DFT results

InAlN2 in Pna21, No. 33, N-site O (ON), site 4a at 0.06 0.6 0.35 | HSE06 hybrid DFT | ε(+/0) − Ev 2.75 eV | Ec − ε(+/0) 0.03 eV
sperrylite (platinum diarsenide), As vacancy (VAs) | r2SCAN with HSE06 band edges (remark: further charges may be stable) | ε(0/−) − Ev 0.46 eV | Ec − ε(0/−) 0.15 eV
cubic yttria, Y-site Li (LiY), site 8a at 0 0 0 | r2SCAN with HSE06 band edges | ε(2+/+) − Ev 0.92 eV | Ec − ε(2+/+) 4.73 eV | ε(−/2−) − Ev 1.62 eV | Ec − ε(−/2−) 4.04 eV
baddeleyite-type hafnia, N–Lu complex (NO–LuHf) | HSE06 hybrid DFT (remark: the host may rearrange around Lu_Hf–N_O(+4); the host may rearrange around Lu_Hf–N_O(+3)) | ε(4+/3+) − Ev 0.70 eV | Ec − ε(4+/3+) 4.99 eV